DFT results

Crystal; Space group; Method; Remark; Formation energy [eV/atom]
Sn3PtS2Se6; P2/m; optB88-vdW; doubtful: it includes the strain energy of another functional's geometry; -0.36